DFT results

Calculations on monoclinic ordered Sc$_{0.5}$Ga$_{0.5}$N (Cm) with r2SCAN yield a min. optical phonon freq. at Γ (imag. as negative) of 135.4 1/cm. With r2SCAN, we obtain for cubic Mn$_{4}$ZrTa (F$\bar{4}$3m) (remark: doubtful) a polycrystalline longitudinal sound velocity of 5.598 km s⁻¹, a shear sound speed (polycrystalline) of 3.077 km s⁻¹ and a Debye temperature from elastic constants of 422.0 K. With r2SCAN, we obtain for rhombohedral ordered Mg$_{0.5}$Hg$_{0.5}$O (R$\bar{3}$m) (external pressure of 8 GPa) (remark: without LO-TO splitting) a highest optical phonon frequency at Γ of 721 1/cm. With r2SCAN, we obtain for cubic ZnTe (ε_[110] = +1.2%, uniaxial) a density ρ of 5.584 g/cm³, an average nearest-neighbor distance of 2.648 Å, a minimum first-shell coordination distance d$_{min}$ of Te of 2.648 Å, a distance from Te to its farthest first-shell neighbor of 2.655 Å and an average transverse strain of -0.335 %. In experiments on unstrained ZnTe (zincblende, F-43m), the density is 5.7 g/cm³. Calculations on tetragonal Sn$_{2}$Au$_{2}$Ba (I4/mmm) (+1.5% shear deformation between [110] and [001]) with r2SCAN yield an average nearest-neighbor distance of 2.974 Å, a minimum first-shell coordination distance d$_{min}$ of Sn of 2.817 Å and a distance from Sn to its farthest first-shell neighbor of 2.831 Å. With PBEsol, we obtain for YSF (Pnma) a min. optical phonon freq. at Γ (imag. as negative) of 40.07 1/cm, a mean electronic dielectric constant ε$_{∞}$ of 4.611 and a n$_{avg}$ (long-wavelength limit, mean over directions) of 2.147. Calculations on tetragonal ordered LiMg$_{0.5}$Zn$_{0.5}$Sb (P$\bar{4}$m2) with SOGGA yield an incompressibility of 44 GPa. Calculations on tetragonal AgRh$_{2}$Ti$_{3}$ (P4/mmm) with r2SCAN+rVV10 yield a spin polarization ratio near the Fermi energy of 5.01 % and a largest local spin magnetic moment μ$_{spin}$ of 0.815 μB. Calculations on rhombohedral ordered Mg$_{0.2}$Cd$_{0.8}$S$_{0.4}$Te$_{0.6}$ (R3m) with r2SCAN yield a volume of 30.7 Å³ per atom. Calculations on hexagonal Ag$_{5}$Sr (P6/mmm) ((11$\bar{2}$0) plane strained biaxially by +3%) with LAK yield an average DOS within approximately ±0.2 eV of the Fermi level of 0.386 states/eV per atom. Calculations on cubic PbNi$_{2}$Ti (Fm$\bar{3}$m) with PBEsol yield an average DOS within approximately ±0.2 eV of the Fermi level of 0.647 states/eV per atom, an average v$_{F}$ of 3.180 10⁵ m/s, a modulus of rigidity (Hill average) of 23.32 GPa, an isotropic Young's modulus in the Voigt–Reuss–Hill (VRH) scheme of 66.70 GPa, a stiffness matrix element C11 of 168.1 GPa and a stiffness matrix element C12 of 154.0 GPa. Calculations on monoclinic ordered Ta$_{0.25}$Nb$_{0.75}$As$_{0.5}$P$_{0.5}$ (Cm) ((001) plane strained biaxially by -1.2%) with HSE06 yield a computed E$_{g}$ of 0.00 eV. Calculations on trigonal MoNbTa$_{2}$P$_{4}$ (P3m1) with PET-MAD-S 1.6 (machine-learned potential) yield a min. optical phonon freq. at Γ (imag. as negative) of 97.92 1/cm. With HSE06, we obtain for Hf2SiO (P63/mmc) (+1.5% biaxial strain in the (0001) plane, other dimensions held) an average DOS within approximately ±0.2 eV of the Fermi level of 0.269 states/eV per atom, an E$_{strain}$ of 7.731 meV/atom and an average of the two in-plane principal stresses (tension taken as positive) of 5.459 GPa. With PBEsol, we obtain for PdFeOTe (P4/nmm) (-1% uniaxial strain along [110]) a net magnetic moment μ of 0.77 Bohr magnetons per atom. Calculations on tetragonal Ni$_{3}$W (I4/mmm) with r2SCAN yield a volume of 11.6 Å³ per atom. Calculations on tetragonal Al$_{3}$Co$_{2}$Mg (P4/mmm) with WC yield an average DOS within approximately ±0.2 eV of the Fermi level of 0.498 states/eV per atom. Calculations on orthorhombic ordered Ga$_{0.75}$Al$_{0.25}$P$_{0.25}$As$_{0.75}$ (Pmm2) with r2SCAN yield a min. optical phonon freq. at Γ (imag. as negative) of 73.06 1/cm, a mean electronic dielectric constant ε$_{∞}$ of 10.12 and a n$_{avg}$ (long-wavelength limit, mean over directions) of 3.181. With MACE-MPA-0 (machine-learned potential), we obtain for rhombohedral ordered Ga$_{0.5}$Al$_{0.5}$N (R$\bar{3}$m) (ε_[0001] = +0.75%, uniaxial) an E$_{strain}$ of 0.772 meV/atom and a uniaxial tensile stress (negative in compression) of 3.658 GPa. Calculations on monoclinic SrCN$_{2}$ (C2/m) with PBEsol yield a Debye temperature from elastic constants of 284.3 K, a stiffness matrix element C11 of 86.08 GPa, a stiffness matrix element C12 of 36.07 GPa, a stiffness matrix element C13 of 48.77 GPa, a stiffness matrix element C33 of 148.0 GPa and a stiffness matrix element C44 of 5.41 GPa. Calculations on rhombohedral ordered K$_{0.5}$Na$_{0.5}$Se$_{3}$At (R3) with LDA (remark: doubtful: it includes the strain energy of another functional's geometry) yield a formation energy per atom of -0.20 eV atom⁻¹. Calculations on monoclinic Sc$_{5}$ZrC$_{3}$ (Cm) with r2SCAN+rVV10 yield an average DOS within approximately ±0.4 eV of the Fermi level of 0.620 states/eV per atom and an enthalpy of mixing ΔH$_{mix}$ from the R$\bar{3}$m end members Sc$_{2}$C and Zr$_{2}$C of 0.638 meV/atom. With rMS-RPBEl, we obtain for trigonal Sn$_{2}$AuCo (P$\bar{3}$m1) an average DOS within approximately ±0.2 eV of the Fermi level of 0.526 states/eV per atom and an average v$_{F}$ of 6.601 10⁵ m/s. With MACE-MPA-0+D3(BJ) (machine-learned potential), we obtain for cubic ZrAg$_{3}$NaTe$_{4}$ (P$\bar{4}$3m) an incompressibility of 30 GPa.